r²SCAN predicts that TaNbC [P3m1] (1 + 1 superlattice) has an intraband plasma energy for polarisation parallel to the c axis of 3.569 eV, a bulk resistivity × MFP, directional mean of 24.11 10⁻¹⁶ Ω m², a basal-plane ρλ of 25.42 10⁻¹⁶ Ω m², a c-axis resistivity scaling figure of merit (ρ$_{0λ}$) of 21.86 10⁻¹⁶ Ω m², a Poisson's ratio ν$_{H}$ in the Hill approximation of 0.277 and a longitudinal sound velocity v$_{l}$ (polycrystalline) of 6.161 km/s.